DFT results

monoclinic Ag4Mg2Sr3 in C2/m / DFT-r2SCAN / formation energy: -0.24 eV/atom
C6H8N2O2S2 in P21/c / r2SCAN+rVV10 / formation energy: -0.18 eV/atom
Mg2NiGa6 in C2/m / DFT-r2SCAN / formation energy: -0.13 eV/atom
orthorhombic KCs3Se4 in Immm / r2SCAN+rVV10 / formation energy: -1.09 eV/atom
monoclinic PuBi2Cs3Te6 in C2/m / r2SCAN+rVV10 / formation energy: -0.98 eV/atom
monoclinic C10H14FN5O5 in P21 / r2SCAN+rVV10 / formation energy: -0.44 eV/atom
tetragonal Pd6ZrTe in P4/mmm / DFT-r2SCAN / formation energy: -0.52 eV/atom
Bi3Se4Br in C2/m / r2SCAN+rVV10 / formation energy: -0.51 eV/atom
monoclinic V2Pb3O8 in P21/c / DFT-r2SCAN / formation energy: -2.08 eV/atom; vs measured: formation enthalpy -2374 kJ/mol (298 K)
Pd15CuBi4 in P4/mmm / DFT-r2SCAN / formation energy: -0.20 eV/atom
monoclinic MoLaON2 in P21/c / DFT-r2SCAN / formation energy: -1.78 eV/atom
monoclinic FeMnZr in Pm / DFT-r2SCAN / formation energy: -0.13 eV/atom